Calculated properties

Task: estimate the a learned potential, harmonic, on a structure that the potential relaxed and DFT didn't result for Sr2CuO2Cl [R-3m].
Answer: lowest optical phonon at Γ (negative if imaginary) by a learned potential 60 cm⁻¹, highest phonon at Γ without the LO shift by a learned potential 645 cm⁻¹, lowest phonon among the waves that double the cell (negative if imaginary) by a learned potential 34 cm⁻¹, most imaginary phonon (negative, or 0 if there is none) by a learned potential 0 cm⁻¹, top of the phonon spectrum by a learned potential 695 cm⁻¹ and mean phonon frequency by a learned potential 234 cm⁻¹

Task: estimate the a learned potential, harmonic, on a structure that the potential relaxed and DFT didn't result for Li3Mn3O10Ti2 [P-1].
Answer: lowest optical phonon at Γ (negative if imaginary) by a learned potential 36 cm⁻¹, highest phonon at Γ without the LO shift by a learned potential 749 cm⁻¹, lowest phonon among the waves that double the cell (negative if imaginary) by a learned potential 25 cm⁻¹, most imaginary phonon (negative, or 0 if there is none) by a learned potential 0 cm⁻¹, top of the phonon spectrum by a learned potential 805 cm⁻¹ and mean phonon frequency by a learned potential 389 cm⁻¹

Task: estimate the a learned potential, harmonic, on a structure that the potential relaxed and DFT didn't result for Ca8Mn15SnSb16 [Cm] (element: Sn).
Answer: lowest optical phonon at Γ (negative if imaginary) by a learned potential 38 cm⁻¹, highest phonon at Γ without the LO shift by a learned potential 198 cm⁻¹, lowest phonon among the waves that double the cell (negative if imaginary) by a learned potential 29 cm⁻¹, most imaginary phonon (negative, or 0 if there is none) by a learned potential 0 cm⁻¹, top of the phonon spectrum by a learned potential 199 cm⁻¹ and mean phonon frequency by a learned potential 128 cm⁻¹

Task: estimate the a learned potential, harmonic, on a structure that the potential relaxed and DFT didn't result for CGa8O28Si7 [P1].
Answer: lowest optical phonon at Γ (negative if imaginary) by a learned potential 94 cm⁻¹, highest phonon at Γ without the LO shift by a learned potential 1231 cm⁻¹, lowest phonon among the waves that double the cell (negative if imaginary) by a learned potential 67 cm⁻¹, most imaginary phonon (negative, or 0 if there is none) by a learned potential 0 cm⁻¹, top of the phonon spectrum by a learned potential 1272 cm⁻¹ and mean phonon frequency by a learned potential 507 cm⁻¹